Calculated properties

We ran transition-state theory on optB88-vdW//r2SCAN+rVV10 on the reaction Mo(NtBu)2(NMe2)2 → Mo(NtBu)2(NMe2)* + NMe2* (Mo(NtBu)2(NMe2)2 = bis(tert-butylimido)bis(dimethylamido)molybdenum) at a full inhibitor layer of 3-hexyne (bound by hexyne → C6H9* + ½ H2; 2.8 per nm²), less one molecule per cell, on clean (100) surface of TiN (10 Pa gas pressure, 1.78 nm² cell) (remark: not checked against measurements; a product has no bond to the surface, and might desorb; from a constrained structure, not a true saddle; the product can fall back, so it assumes a further step that takes 1 s; with estimated vibrations) and found that its log10 of the net rate per site in s⁻¹, ignoring competing reactions (150 °C) is -12.9, its log10 of the net rate per site in s⁻¹, ignoring competing reactions (250 °C) is -14.1 and its log10 of the net rate per site in s⁻¹, ignoring competing reactions (350 °C) is -14.9.

We ran ωB97X-D3(BJ) on gaseous B(PH3)⁺ (singlet, cation of: (phosphine)boron) and found that its Hirshfeld charge on the B atom is 0.37 e and its Hirshfeld charge on the phosphine ligand is 0.63 e.